Computed values

Crystal, Space group, System, experimental value, Method, Result
HfC (hafnium carbide), P6₃/mmc, -, "HfC (B1 NaCl, Fm-3m): bulk modulus 242 GPa (298 K)", r2SCAN meta-GGA, bulk modulus 233 GPa
Sr₃SnSeS₃, R3m, -, -, r2SCAN meta-GGA, energy of formation -1.94 eV per atom
YSc₂Ge₆SbTe₁₂, C2/m, (111̄) surface, -, r2SCAN meta-GGA, surface energy 0.29 J/m²
ZnCr₂O₅, Cmcm, -, -, HSE06 hybrid DFT, volume 10.7 Å³ per atom